r2SCANh run on SrTeO₄ (Pbcn, orthorhombic) finished: formation energy = -1.95 eV/atom
r2SCAN meta-GGA run on MnCuAuAl (F4̄3m, cubic) finished: formation energy = -0.29 eV/atom
r2SCAN+rVV10 run on LiMnP (P4/nmm, tetragonal) finished: formation energy = -0.57 eV/atom
r2SCAN meta-GGA run on Sc3Pt4In (R-3m) finished: formation energy = -1.18 eV/atom
r2SCAN+rVV10 run on Re₃SiAs₆ (Fmm2, orthorhombic) finished: formation energy = -0.19 eV/atom
DFT (PBEsol) run on Li3B2O4F (C2/c) finished: formation energy = -2.50 eV/atom
DFT (PBE) run on antiperovskite Ni₃ZnC finished: formation energy = -0.06 eV/atom
r2SCAN meta-GGA run on PmMgAg2 (Fm-3m) finished: formation energy = -0.29 eV/atom
r2SCAN meta-GGA run on Ba3In2Sn2 (Pmma) finished: formation energy = -0.74 eV/atom
HSE06 hybrid DFT run on K₂RuTaO₆ (P4/mmm, tetragonal) finished: formation energy = -1.94 eV/atom
r2SCAN meta-GGA run on Sr₂MnZrO₆ (Fm3̄m, cubic) finished: formation energy = -3.11 eV/atom
r2SCAN+rVV10 run on Ca₂RuO₃Cl (Cmcm, orthorhombic) finished: formation energy = -2.31 eV/atom
r2SCAN meta-GGA run on Ba₂Ni₂O₅ (C2, monoclinic) finished: formation energy = -1.91 eV/atom
r2SCAN meta-GGA run on CaGe(PO₄)₂ (C2/c, monoclinic) finished: formation energy = -2.52 eV/atom
r2SCAN meta-GGA run on Y₆NiIn₂ (Immm, orthorhombic) finished: formation energy = -0.40 eV/atom
DFT (PBE) run on Ta₅Al₃C (P6₃/mcm, hexagonal) finished: formation energy = -0.35 eV/atom
r2SCAN+U run on CoAlO₃ (R32, rhombohedral), treated as non-magnetic finished: formation energy = -2.27 eV/atom
r2SCAN+rVV10 run on LuAgS2 (R-3m) finished: formation energy = -1.50 eV/atom
DFT (PBE) run on NaFeO3 (Fd-3m) finished: formation energy = -1.23 eV/atom
DFT (PBE) run on NaMgP (P4/nmm) finished: formation energy = -0.64 eV/atom
r2SCAN+rVV10 run on BiAu₃I₆ (R3̄, rhombohedral) finished: formation energy = -0.18 eV/atom
r2SCAN+rVV10 run on ZnAl2S4 (I-4) finished: formation energy = -1.20 eV/atom
HSE06 hybrid DFT run on Tl₂CdF₄ (I4/mmm, tetragonal) finished: formation energy = -1.99 eV/atom
r2SCANh run on KCuTh(CN₂)₃ (P6₃, hexagonal) finished: formation energy = -0.51 eV/atom
r2SCAN+U+rVV10 run on Tl3CrBr3Cl2 (C2/c) finished: formation energy = -1.02 eV/atom
DFT (PBE) run on Ba₃Cr₄Mn₂As₆ (I4/mmm, tetragonal) finished: formation energy = -0.56 eV/atom
r2SCAN+rVV10 run on Ag3SeCl (R3) finished: formation energy = -0.30 eV/atom
r2SCAN meta-GGA run on hexagonal FeNiGe finished: formation energy = -0.13 eV/atom
r2SCAN meta-GGA run on NaLuSe₂ (P6₃/mmc, hexagonal) finished: formation energy = -1.88 eV/atom
r2SCAN meta-GGA run on CsCu₂F₅ (C2/c, monoclinic) finished: formation energy = -2.16 eV/atom
r2SCAN meta-GGA run on Li₂WO₄ (C2/c, monoclinic) finished: formation energy = -2.38 eV/atom [measured: Li2WO4 (hexagonal, R-3): formation enthalpy -1603.7 kJ/mol, or -2.3745 eV/atom (298 K)]
r2SCAN meta-GGA run on YV₆Ge₆ (P6/mmm, hexagonal) finished: formation energy = -0.47 eV/atom